Simulation summary

amorphous Si3N4 with 4.3 NH2 and 4.3 NH per nm², reaction Mo(CO)6 → MoC6O6(NH2)* (in which the surface's Si-N bond parts, with what it took from the surface in brackets) at a full inhibitor layer of acetic acid (bound by AcOH + NH2* → C2H3O2* + NH3; 4.3 per nm²), 1.16 nm² cell, gas at 10 Pa / transition-state theory on ωB97M-V//r2SCAN+rVV10 (remark: not checked against measurements; its edge-sharing tetrahedra may be unusually reactive; one patch of a glass that a learned potential made; the slab has a lower form; with estimated vibrations) / log10 of the net rate per site in s⁻¹, ignoring competing reactions (150 °C): -14.9 / log10 of the net rate per site in s⁻¹, ignoring competing reactions (250 °C): -12.1 / log10 of the net rate per site in s⁻¹, ignoring competing reactions (350 °C): -10.3
bare W(110), reaction Mo(C6H6)2 → C12H11Mo* + H* (by C-H scission) at a full inhibitor layer of bis(dimethylamino)dimethylsilane (bound by SiMe2(NMe2)2 → SiC4H12N* + C2H6N*; 1.3 per nm²), 1.48 nm² cell, gas at 10 Pa / transition-state theory on r2SCAN+rVV10 (remark: not checked against measurements; a structure isn't fully relaxed; assumes that the H is carried off; the inhibitors move aside, over an unknown barrier; with estimated vibrations) / log10 of the net rate per site in s⁻¹, ignoring competing reactions (150 °C): -3.1 / log10 of the net rate per site in s⁻¹, ignoring competing reactions (250 °C): -2.7 / log10 of the net rate per site in s⁻¹, ignoring competing reactions (350 °C): -2.3
amorphous Al2O3 with 7.2 OH/nm², reaction [C4H7O2]* + Mo(CO)6 → [C4H7O2]Mo(CO)5* + CO at a full inhibitor layer of butanoic acid (bound by nPrCOOH + OH* → C4H7O2* + H2O; 4.5 per nm²), less one molecule per cell,, 1.11 nm² slab cell, gas phase at 10 Pa / transition-state theory on r2SCAN+rVV10 (remark: not checked against measurements; an unconfirmed saddle; one patch of a glass that a learned potential made; the reference layer relaxed to a lower form; the slab has a lower form; with estimated vibrations) / log10 of the net rate per site in s⁻¹, ignoring competing reactions (150 °C): -10.8 / log10 of the net rate per site in s⁻¹, ignoring competing reactions (250 °C): -8.9 / log10 of the net rate per site in s⁻¹, ignoring competing reactions (350 °C): -7.6
bare Mo(110) slab, reaction [C5H7O2]* + Hf(NMe2)4 → NMe2* + [C5H7O2]Hf(NMe2)3* (Hf(NMe2)4 = tetrakis(dimethylamido)hafnium) at a full inhibitor layer of acetylacetone (enol) (bound by Hacac → C5H7O2* + ½ H2; 3.3 per nm²), 1.54 nm² slab cell, gas phase at 10 Pa / transition-state theory on rev-vdW-DF2//r2SCAN+rVV10 (remark: not checked against measurements; a higher saddle may lie on the way; an unconfirmed saddle; the product can fall back, so it assumes a further step that takes 1 s; with estimated vibrations) / log10 of the net rate per site in s⁻¹, ignoring competing reactions (150 °C): -34.7 / log10 of the net rate per site in s⁻¹, ignoring competing reactions (250 °C): -31.1 / log10 of the net rate per site in s⁻¹, ignoring competing reactions (350 °C): -29.1
bare Ru(0001) slab, reaction HfI4 → HfI4* (between the inhibitors) at a full inhibitor layer of butanal (bound by butanal → C4H7O* + ½ H2; 3.8 per nm²), 1.57 nm² slab cell, gas phase at 10 Pa / transition-state theory on r2SCAN+rVV10 (remark: not checked against measurements; from a constrained structure, not a true saddle; the inhibitors move aside, over an unknown barrier; the top may be a constrained point on the way into the layer; with estimated vibrations) / log10 of the net rate per site in s⁻¹, ignoring competing reactions (150 °C): 0.2 / log10 of the net rate per site in s⁻¹, ignoring competing reactions (250 °C): -0.2 / log10 of the net rate per site in s⁻¹, ignoring competing reactions (350 °C): -0.5
amine-functionalized monoclinic HfO2(001) bearing 3.8 bridging NH2 and 3.8 bridging OH groups per square nanometer, reaction aniline → NHPh* + H* (by N-H scission), 1.06 nm² slab cell, gas phase at 10 Pa / transition-state theory on rev-vdW-DF2//r2SCAN+rVV10 (remark: this method missed its lab check on sticking probabilities; the product can fall back, so it assumes a further step that takes 1 s; the slab has a lower form; with estimated vibrations) / log10 of the net rate per site in s⁻¹, ignoring competing reactions (150 °C): -9.7 / log10 of the net rate per site in s⁻¹, ignoring competing reactions (250 °C): -10.5 / log10 of the net rate per site in s⁻¹, ignoring competing reactions (350 °C): -11.0 / log10 of the net rate per site in s⁻¹, ignoring competing reactions (450 °C): -11.4
amorphous SiO2 with 4.1 OH/nm², reaction [C5H15N2Si]* + Ru(tmm)(CO)3 → [C5H15N2Si]Ru(tmm)(CO)2* + CO (Ru(tmm)(CO)3 = tricarbonyl(trimethylenemethane)ruthenium) at a full inhibitor layer of tris(dimethylamino)(methyl)silane (bound by SiMe(NMe2)3 + H* → SiC5H15N2* + C2H7N; 1.4 per nm²), less one molecule per cell,, 1.45 nm² slab cell, gas phase at 10 Pa / transition-state theory on ωB97M-V//r2SCAN+rVV10 (remark: not checked against measurements; an unconfirmed saddle; one patch of a glass that a learned potential made; the slab has a lower form; with estimated vibrations) / log10 of the net rate per site in s⁻¹, ignoring competing reactions (150 °C): -21.6 / log10 of the net rate per site in s⁻¹, ignoring competing reactions (250 °C): -17.7 / log10 of the net rate per site in s⁻¹, ignoring competing reactions (350 °C): -15.1
bare TiN(100) surface, reaction [C5H4N]* + MoO2Cl2 → Cl* + [C5H4N]MoO2Cl* at a full inhibitor layer of pyridine (bound by pyridine → C5H4N* + ½ H2; 4.5 per nm²), 1.78 nm² slab cell, gas phase at 10 Pa / transition-state theory on optB88-vdW//r2SCAN+rVV10 (remark: not checked against measurements; from a constrained structure, not a true saddle; the adsorbed precursor is ionized, so this holds only at about one per cell; the product can fall back, so it assumes a further step that takes 1 s; the top may be a constrained point on the way into the layer; with estimated vibrations) / log10 of the net rate per site in s⁻¹, ignoring competing reactions (250 °C): -21.2 / log10 of the net rate per site in s⁻¹, ignoring competing reactions (400 °C): -19.7 / log10 of the net rate per site in s⁻¹, ignoring competing reactions (550 °C): -18.6
bare Cu(111) slab, reaction Si(nPr)(OMe)3 → Si(nPr)(OMe)2* + OMe* (Si(nPr)(OMe)3 = trimethoxy(propyl)silane), 1.48 nm² slab cell, gas phase at 10 Pa / transition-state theory on rev-vdW-DF2//r2SCAN+rVV10 (remark: this method missed its lab check on sticking probabilities; the product can fall back, so it assumes a further step that takes 1 s) / log10 of the net rate per site in s⁻¹, ignoring competing reactions (150 °C): -14.8 / log10 of the net rate per site in s⁻¹, ignoring competing reactions (250 °C): -14.9 / log10 of the net rate per site in s⁻¹, ignoring competing reactions (350 °C): -15.0 / log10 of the net rate per site in s⁻¹, ignoring competing reactions (450 °C): -15.0
bare Pt(111) slab, reaction Ru(C6H6)(chd) → C12H13Ru* + H* (by C-H scission; Ru(C6H6)(chd) = (benzene)(1,3-cyclohexadiene)ruthenium), 1.07 nm² slab cell, gas phase at 10 Pa / transition-state theory on optB88-vdW//r2SCAN+rVV10 (remark: r2SCAN+rVV10 missed its lab check on sticking probabilities; a lower, reacted state exists; its electronic state is in doubt; the saddle may be that of another motion) / log10 of the net rate per site in s⁻¹, ignoring competing reactions (150 °C): 4.2 / log10 of the net rate per site in s⁻¹, ignoring competing reactions (250 °C): 4.2 / log10 of the net rate per site in s⁻¹, ignoring competing reactions (350 °C): 4.1 / log10 of the net rate per site in s⁻¹, ignoring competing reactions (450 °C): 4.0